{"compound": "fluorinated α-phase Al2O3(0001) with 10.2 F per square nanometre", "system": "reaction Al(CH3COO)* + F* + CH3COOH(g) → Al(CH3COO)2* + HF(g) at a top Al atom (originally bonded to 3 F and 3 O), reconstructed surface, 1.37 nm² cell", "method": "rev-vdW-DF2//r2SCAN+rVV10", "remark": "not checked against measurements; the surface has many rebuilt forms, and lower ones may exist", "reaction energy of the ligand uptake step [eV]": -0.48}
{"compound": "transition state of the gas-phase silylation Cu(dmap)2 + SiH2Cl2 → Cu(SiHCl2)(dmap) + Hdmap", "system": "doublet path, step 1 of 2; Hdmap: 1-dimethylamino-2-propanol, dmap: 1-dimethylamino-2-propoxide", "method": "ωB97X-D3(BJ)", "absolute frequency of the imaginary mode [cm^-1]": 1373, "r_Cu–Cl (extra reactant–reactant bond) [Å]": 2.97, "bond order (Mayer) of the additional Cu···Cl bonding interaction between the reactants": 0.12, "net Hirshfeld charge on the first reactant moiety [e]": 0.27, "fragment spin population of reactant 1": 1.00}
{"compound": "amorphous InGaO_x (In/Ga = 1/5)", "system": "O atom (bonded to 3 Ga; 1.75 Å from the defect) at interstitial H (charge -1; as a hydroxyl; nearest metals Ga at 2.2 Å, Ga at 2.3 Å, Ga at 2.3 Å, Ga at 2.6 Å and Ga at 2.7 Å)", "method": "LAK on r2SCAN geometries", "remark": "such values missed their lab check; a learned potential made the glass; metals trap two of the electrons, and in HSE06 such forms are almost never as stable as charge +1; includes a lasting rearrangement of the glass", "¹⁷O C_Q [MHz]": 4.21}
{"compound": "clean Ru(10-10) surface after uptake of 17.4 Br atoms/nm²", "system": "reaction HBr(g) → Br(surface) + 1/2 H2(g), surface area of 0.92 nm² per cell", "method": "r2SCAN+rVV10", "remark": "this method missed its lab check; a lower structure may exist; a rebuilt layer, which a real surface needn't reach; its electronic state is in doubt; r2SCAN+rVV10's magnetism here may be an artefact", "integral reaction energy at this coverage, averaged from zero coverage [eV]": -0.84}
{"compound": "zinc-blende indium arsenide", "system": "H(i), in the q = +1 charge state", "method": "r2SCAN + T-matrix", "remark": "not checked against measurements; the defect's scattering is probably a little low; a charged defect's resonance can depend on the cell's size; the host's gap nearly or wholly closes in this functional; rough, as an atom is too loosely held to be harmonic", "lowest phonon resonance frequency (sharp or broad resonance) in the scattering phase shifts [THz]": 2.4}
{"compound": "InGaZnO4 (amorphous, quench rate = 270 K/ps)", "system": "O atom (neighbours Ga at 1.85 Å (which has 4 O), Ga at 2.01 Å (5 O), In at 2.08 Å (5 O)), melt-quench model no. 8, without defects, 1 eV smearing, energy calibration from the experimental ZnO peak position", "method": "r2SCAN with a full core hole", "remark": "not checked against measurements; a learned potential made the glass", "σ_peak (O K-edge absorption, 1st of 2 peaks) [Mb]": 1.33, "O K-edge XAS intensity at the top of peak 2 of 2 (as a cross section) [Mb]": 0.45}
{"compound": "α-cristobalite SiO2(101) with 4.9 single silanols per nm²", "system": "band of the antisymmetric Hf-Cl stretch of Cl bonded to Hf (one mode per cell) at the reacting site before the step O-HfCl3* + H2Se → O-HfCl2(SeH)* + HCl (earlier: HfCl4 binds at O-H and loses Cl as HCl), 1.6 nm² cell", "method": "DFT-PBEsol", "remark": "not checked against measurements; less sure, as it couples to atoms that were held; rough, from few k-points", "IR intensity per cell summed over both in-plane directions [km/mol]": 140}
{"compound": "amorphous InGaO_x (In/Ga = 2/1)", "system": "H atom (of a hydroxyl; nearest O at 0.982 and 1.81 Å; its O has In at 2.24 Å (which has 5 O), In at 2.29 Å (6 O), In at 2.37 Å (6 O)) at interstitial H (charge -1; as a hydroxyl; nearest metals In at 2.4 Å, In at 2.5 Å, In at 2.5 Å, In at 2.9 Å and Ga at 3.2 Å)", "method": "LAK on r2SCAN geometries", "remark": "such values missed their lab check, which had only other elements; a learned potential made the glass; it may ionize in a larger cell; metals trap two of the electrons, and in HSE06 such forms are almost never as stable as charge +1; includes a lasting rearrangement of the glass", "quadrupolar coupling C_Q(²H) [MHz]": 0.243, "η_Q": 0.05}
{"compound": "Mo(110) (clean)", "system": "band of the skeletal bend at C bonded to three C and Ru (mixed with the rock of CH3 bonded to C; the highest in wavenumber of 3 such; one mode per cell) at the reacting site after the step Ru(dmbd)(CO)3 → Ru(dmbd)(CO)2* + CO* (dmbd = 2,3-dimethylbutadiene), in-plane cell area of 1.1 nm²", "method": "r2SCAN+rVV10", "remark": "not checked against measurements; the product may have lower forms", "out-of-plane IR intensity per cell [km/mol]": 0.1}
{"compound": "non-crystalline In–Ga–Zn oxide with [In]:[Ga]:[Zn] = 4:1:1", "system": "In atom (bonded to 5 O; to 4 O without the defect; 2.48 Å from the defect) at an O vacancy holding two H (charge +2; as one H on metal and a hydroxyl; the missing O was bonded to 4 In; nearest metals In at 2.1 Å, In at 2.3 Å, In at 2.5 Å, In at 2.6 Å and Ga at 3.3 Å)", "method": "DFT-r2SCAN", "remark": "such values missed their lab check, which had only other elements; a learned potential made the glass", "¹¹⁵In NMR quadrupolar coupling parameter C_Q [MHz]": 295, "η_Q": 0.50}
{"compound": "amorphous InZnO_x (In/Zn = 1/2)", "system": "In atom (with a share of the trapped electrons; neighbours O at 2.15, 2.21, 2.28, 2.31 and 2.34 Å; nearest metal Zn at 2.74 Å; 1.95 Å from the defect) at an O vacancy (charge 0; the missing O was bonded to 3 In and 2 Zn; nearest metals Zn at 1.6 Å, In at 1.9 Å, In at 2.4 Å, Zn at 2.4 Å and In at 2.7 Å)", "method": "r2SCAN ΔSCF", "remark": "not checked against measurements; a learned potential made the glass; includes a lasting rearrangement of the glass", "ΔBE(In 3d) relative to the In mean in the defect-free film [eV]": -0.41}
{"compound": "scission of Al(CH3)2Cl* into Al(CH3)Cl* and CH3* on Al-terminated ZrAl3 (110) in the D0₂₃ (ZrAl3-type) structure", "method": "rev-vdW-DF2", "remark": "this method missed its lab check; no saddle, as the path falls straight to the products; the top lies below the separated reactants or products", "ΔE_max of the proposed path vs. adsorbed reactant [eV]": -0.05, "maximum energy along the proposed reaction path, relative to the gas-phase reactant [eV]": -1.52}
{"compound": "monoclinic hafnium oxide", "system": "Sc(Hf)-S(O) pair, charge +3, on the O site with 3 Hf at 2.04 to 2.14 Å, atom: Sc with 6 O at 2.02 to 2.39 Å and 1 S at 2.48 Å, part of the defect", "method": "r2SCAN ΔSCF", "remark": "such values missed their lab check, which had only other elements", "Sc 2p core-level binding energy shift relative to substitutional Sc on the Hf site in charge state -1 [eV]": 0.53, "initial-state term of ΔE_B(Sc 2p) (reference: Sc on the Hf site, defect charge -1) [eV]": 0.74, "final-state screening term in ΔE_B(Sc 2p) relative to Sc_Hf(q = -1) [eV]": -0.21}
{"compound": "amorphous In-Ga-Zn oxide (In:Ga:Zn = 5:1:3)", "system": "O atom (bonded to 1 In and 3 Zn; 3.14 Å from the defect) at interstitial H (charge -1; as H on metal; nearest metals Zn at 1.7 Å, In at 1.9 Å, Zn at 2.5 Å, Ga at 2.9 Å and In at 3.2 Å)", "method": "HSE06 on r2SCAN geometries", "remark": "such values missed their lab check; a learned potential made the glass; usually not the lowest form at this charge", "¹⁷O C_Q [MHz]": 2.50}
{"compound": "β-silicon nitride", "system": "C(Si)-C(Si) pair, total magnetization (μB): 1 for q = +1, 0 for q = 0, metastable minimum for q = 0", "method": "r2SCAN + one-dimensional multiphonon theory with HSE06 coupling", "remark": "the pair isn't bound at some charges; from an extrapolated curve; such values missed their lab check badly, and real capture can be far faster", "hole trapping cross-section at 300 K, direct multiphonon mechanism, trap charge 0 before capture [cm²]": 1.1e-14}
{"compound": "NbC (niobium carbide)", "space_group": "Fm-3m, #225", "system": "Ti diffusing by the vacancy mechanism, on the Nb sublattice, in a pair with one Nb vacancy", "method": "PBEsol on r2SCAN geometries", "remark": "not checked against measurements; the ideal crystal is unstable in this method", "solute–vacancy binding energy (positive = attractive) [eV]": -0.06}
{"compound": "bare InP(110)", "system": "reaction Zn(C2H5)2(g) → ZnC2H5* + C2H5* (dissociative adsorption; ZnC2H5 goes to the P atom and C2H5 to the In atom) at two bonded surface atoms (bare In and bare P), in-plane supercell area of 1.47 nm²", "method": "r2SCAN+rVV10", "TS bond length of the new Zn-P bond [Å]": 2.49, "TS bond length of the new C-In bond [Å]": 2.41, "saddle-point distance R(Zn···C) of the bond broken in the reaction [Å]": 2.19}
{"compound": "the aqueous conversion of [Ce(C6H4NO2)(H2O)7]²⁺ (capped square antiprismatic, doublet, ligand bound by 1 carboxyl O and 1 ring N) to [Ce(C6H4NO2)(H2O)8]²⁺ (capped square antiprismatic, doublet, ligand bound by 1 carboxyl O)", "system": "balanced by liquid water; ligand, in any protonation state: picolinate", "method": "ωB97M-V/SMD//B3LYP-D4 with 12 explicit outer waters and a learned potential's vibrations", "remark": "not checked against measurements; unsure by about 10 kJ/mol", "standard Gibbs free energy change at 25 °C [kJ/mol]": 5.0}
{"compound": "elementary step Ir(CH2CHCH2)(CO)3* → Ir(CO)3* + CH2CHCH2* on Ir(211) at an O precoverage of 7.7 nm⁻²", "system": "in-plane cell area 1.82 nm²", "method": "RPBE//rev-vdW-DF2", "remark": "the barrier may be too high, as the path starts above the reactants' lowest state; a lower path may have been missed", "E_TS relative to the gas-phase reactant [eV]": 1.91}
{"compound": "R3m InGaZnO4 with Ta substituted for 4% of the In atoms (4.9×10²⁰ cm⁻³)", "system": "ordered uncharged dopants in a crystal with separate gallium and zinc layers, r2SCAN-optimized lattice of the undoped material, spin-orbit effects ignored", "method": "DFT-r2SCAN", "remark": "not checked against measurements", "rms electron–impurity matrix element times supercell volume at momentum transfer 0.50 Å⁻¹, 0.80 eV from the band edge [eV Å³]": 25}
{"compound": "gas-phase protolysis ScCp2Cl + HCl → ScCpCl2 + CpH", "method": "transition-state theory with Eckart tunneling on r2SCAN-D4//ωB97X-D3(BJ)", "remark": "the same calculation in ωB97M-V missed its lab check on rates", "log10(k_∞/cm³ molecule⁻¹ s⁻¹) at 100 °C": -12.2, "log10(k_∞/cm³ molecule⁻¹ s⁻¹) at 200 °C": -12.5, "log10(k_∞/cm³ molecule⁻¹ s⁻¹) at 300 °C": -12.7, "log10(k_∞/cm³ molecule⁻¹ s⁻¹) at 400 °C": -12.8}
{"compound": "W(110) (clean surface)", "system": "O atom (in C3NiO3; bonded to C, and to W of the surface; one of 2 alike) of the adsorbed product of the step Ni(CO)4 → Ni(CO)3* + CO*, surface coverage 0.88 nm⁻²", "method": "r2SCAN ΔSCF on r2SCAN+rVV10 geometries", "remark": "its lab check passed, but had no case like this; the product may have lower forms", "BE(O 1s) relative to the Fermi edge with single-line experimental calibration [eV]": 530.68}
{"compound": "PtAl2 (platinum dialuminide)", "space_group": "Fm-3m, #225", "system": "V_Al–S complex, 4 Pt and 6 Al around the S atom, energy to form the vacancy counted, S2 gas as the S source, removed Al placed in a pure Al reservoir", "method": "r2SCAN+rVV10 on rescaled r2SCAN geometries", "remark": "not checked against measurements", "solution energy without ZPE correction [eV]": 0.76, "heat of solution with the ZPE correction calculated in r2SCAN [eV]": 0.77}
{"compound": "O-decorated V_N near the interface between Si3N4 and the polar GaN surfaces", "system": "1.4 Å deep in GaN, interface 1, Ga-face (0001) GaN/Si3N4", "method": "HISS", "remark": "one site in one model; shallow levels aren't counted", "q (E_VBM ≤ E_F ≤ E_CBM, GaN) [e]": 1}